DFT results

Compound & System & Functional & Remark & Result \\
\hline
the reaction Rh(CH2CHCH2)(CO)2* → Rh(CH2CHCH2)(CO)* + CO* on Rh(211) precovered with 7.5 CO per nm² & 1.07 nm² cell & rev-vdW-DF2 & this method missed its lab check on clean surfaces' barriers; the layer rearranges into a higher form than its reference, and a lower one may exist & forward activation barrier from the adsorbed reactant 0.50 eV \\
the reaction Ru(acac)2(CO)2* → Ru(CH3C(O)CHC(CH2)O)(acac)(CO)2* + H* on Ru(10-15) precovered with 8.9 H per nm² & 1.69 nm² cell, acac: acetylacetonate & r²SCAN+rVV10//rev-vdW-DF2 & the same calculation in rev-vdW-DF2 missed its lab check on clean surfaces' barriers & forward activation barrier from the adsorbed reactant 0.54 eV \\
reaction Al(CH$_3$CH(CH$_2$)CH$_3$)F$_2$* → AlF$_2$* + CH$_3$CH(CH$_2$)CH$_3$* on Al/Ru-terminated RuAl(110) & - & optB88-vdW//rev-vdW-DF2 & the same calculation in rev-vdW-DF2 missed its lab check & forward activation barrier from the adsorbed reactant 0.17 eV; energy of the activated complex relative to the reactant in the gas phase -1.73 eV \\
the reaction Mo((CH3)3CN)2Cl2* → Mo((CH3)3CN)2Cl* + Cl* on Mo(110) precovered with 6.8 Cl per nm² & 1.75 nm² cell & r²SCAN+rVV10//rev-vdW-DF2 & the same calculation in rev-vdW-DF2 missed its lab check on clean surfaces' barriers; a ligand has nearly left the adsorbed molecule; an earlier saddle may be higher & forward activation barrier from the adsorbed reactant 0.38 eV \\